DFT results

Within ωB97M-V//PBE0-D3(BJ), the gas-phase reaction CdEt2 → CdEt + Et (remark: this method missed its lab check) is found to have a bond dissociation enthalpy at 298 K of 234.0 kJ mol⁻¹, a Gibbs free energy of reaction at 298 K and 1 bar of 180 kJ mol⁻¹, a Gibbs free energy of reaction at 500 K and 1 bar of 142 kJ mol⁻¹ and a Gibbs free energy of reaction at 700 K and 1 bar of 104 kJ mol⁻¹.